DFT results

r²SCAN+rVV10 gives the P4/nmm LaOF (100)/I-42d CuInS2 (110) interface a work of separation of 1.22 J/m², a shortest distance across of 2.01 Å and an interface dipole of -2.67 eV.

r²SCAN+rVV10 predicts that Bi (0001) in contact with V-terminated V2AlC (0001) has a work of separation of 1.73 J/m², a contact angle of 0 degrees and a spacing of 2.46 Å.

r²SCAN+rVV10 gives Cmc21 MoP2(010) on I41/amd TiO2(101) (remark: this method failed a lab check: work of separation) a work of separation of 0.471 J/m².

r²SCAN+rVV10 gives the Fm-3m YH2 (110)/I41/amd HfSiO4 (101) interface (remark: this method failed a lab check: work of separation) a work of separation of 2.21 J/m².

r²SCAN+rVV10 gives the Pnma YF3 (010)/P42/mnm TiO2 (110) interface a work of separation of 0.839 J/m², a shortest distance across of 1.96 Å and an interface dipole of -0.598 eV.

r²SCAN+rVV10 gives the I4/mmm TiAl3 (001)/I4/mmm NbGa3 (001) interface, fit 2 a work of separation of 4.19 J/m², a shortest distance across of 2.82 Å and a contact potential of -0.292 eV.

r²SCAN+rVV10 gives the Cmcm Hf3AlN (001)/Fm-3m ThO2 (111) interface (remark: this method failed a lab check: work of separation) a work of separation of 1.43 J/m².

r²SCAN+rVV10 predicts that the P63/mmc WSe2 (0001)/Pm-3m SrZrO3 (100) interface has a work of separation of 0.504 J/m², a shortest distance across of 3.07 Å and an interface dipole of -0.0734 eV.

r²SCAN+rVV10 predicts that I4/mmm ZrH2(101) on I-42d AgAlTe2(103), fit 4 (remark: this method failed a lab check: work of separation) has a work of separation of 1.23 J/m².

r²SCAN+rVV10 gives I4/mmm In(101) on P63/mmc Hf3Al3C5(0001) a work of separation of 2.02 J/m², a shortest distance across of 2.75 Å and a contact potential of 0.753 eV.

r²SCAN+rVV10 gives the Fm-3m YN (100)/Fd-3m Si (100) interface a work of separation of 1.36 J/m², a shortest distance across of 1.82 Å and an interface dipole of -2.30 eV.

r²SCAN+rVV10 predicts that the I41/amd Sn (101)/Fd-3m YIr2 (111) interface, fit 2 has a work of separation of 3.14 J/m², a shortest distance across of 2.55 Å and a contact potential of 0.529 eV.

r²SCAN+rVV10 gives I-42d CuAlS2(101) on Fd-3m Si(110) a work of separation of 1.47 J/m², a shortest distance across of 2.24 Å and an interface dipole of -0.156 eV.

r²SCAN+rVV10 gives the P6/mmm TaB2 (10-11)/P63mc CdSe (0001)A interface (remark: this method failed a lab check: work of separation) a work of separation of 1.05 J/m².

r²SCAN+rVV10 gives the I41md NbAs (101)/Im-3m Mo (110) interface a work of separation of 4.25 J/m², a shortest distance across of 2.50 Å and a contact potential of -0.233 eV.

r²SCAN+rVV10 predicts that the Pmmn Cu3Al (100)/P-3m1 TiSe2 (0001) interface has a work of separation of 1.11 J/m², a shortest distance across of 2.38 Å and a contact potential of -0.619 eV.

r²SCAN+rVV10 predicts that the Pm-3m PbTiO3 (100)/I-4 Cu2ZnSnS4 (001) interface, fit 2 has a work of separation of 2.31 J/m² and a shortest distance across of 2.07 Å.

r²SCAN+rVV10 predicts that the Cm B4C (010)/C2/m As2Te3 (100) interface has a work of separation of 1.19 J/m², a shortest distance across of 2.04 Å and an interface dipole of 0.129 eV.

r²SCAN+rVV10 gives the Fm-3m LiI (100)/P212121 BaGeO3 (001) interface a work of separation of 0.521 J/m², a shortest distance across of 1.82 Å and an interface dipole of 1.15 eV.

r²SCAN+rVV10 predicts that the Pmc21 ScAlN2 (010) [wurtzite (10-10)]/P-1 HfZrO4 (001) [baddeleyite (001)] interface has a work of separation of 2.32 J/m², a shortest distance across of 2.01 Å and an interface dipole of -1.95 eV.

r²SCAN+rVV10 gives the Pm-3m RuAl (100)/Pm-3m Ti3InN (100) interface a work of separation of 7.22 J/m², a shortest distance across of 2.05 Å and a contact potential of 0.951 eV.

r²SCAN+rVV10 predicts that the Pm-3m ScPt3 (111)/Pm-3m YPt3 (111) interface has a work of separation of 4.36 J/m², a shortest distance across of 2.78 Å and a contact potential of 0.419 eV.

r²SCAN+rVV10 gives F-43m ScPtSb(100) on Fm-3m MgSe(100) a work of separation of 0.993 J/m², a shortest distance across of 2.67 Å and an interface dipole of 0.683 eV.

r²SCAN+rVV10 gives the R-3m NaScO2 (0001)/P-3m1 SnS2 (0001) interface a work of separation of 0.462 J/m², a shortest distance across of 2.96 Å and an interface dipole of -3.13 eV.

r²SCAN+rVV10 gives the P-6m2 MoP (0001)/P63/mmc Tc (0001) interface, fit 2 a work of separation of 5.33 J/m², a shortest distance across of 2.51 Å and a contact potential of -0.511 eV.

r²SCAN+rVV10 gives the Fm-3m ScSe (100)/Fd-3m ZnGa2O4 (100) interface (remark: this method failed a lab check: work of separation) a work of separation of 2.10 J/m².

r²SCAN+rVV10 gives the Pnnm CuSe2 (010)/Cc Cu2GeS3 (010) interface (remark: this method failed a lab check: work of separation) a work of separation of 1.04 J/m².

r²SCAN+rVV10 gives the I-42d ZnSnP2 (110)/Pnma Sb2Se3 (100) interface a work of separation of 0.533 J/m², a shortest distance across of 2.29 Å and an interface dipole of 0.423 eV.

r²SCAN+rVV10 gives the C2/m NbAs2 (20-1)/Fm-3m TaN (100) interface a work of separation of 2.01 J/m², a shortest distance across of 2.56 Å and a contact potential of 1.91 eV.

r²SCAN+rVV10 gives Pna21 ZnGeN2(010) on I4/mmm BaO2(001) a work of separation of 1.31 J/m², a shortest distance across of 1.95 Å and an interface dipole of 2.60 eV.

r²SCAN+rVV10 predicts that the P63/mmc AuSn (10-10)/P4mm BaTiO3 (100) interface (remark: this method failed a lab check: work of separation) has a work of separation of 0.767 J/m².

r²SCAN+rVV10 predicts that the Fm-3m Al (111)/P-31m Li2ZrF6 (10-11) interface, fit 4 (remark: this method failed a lab check: work of separation) has a work of separation of 0.230 J/m².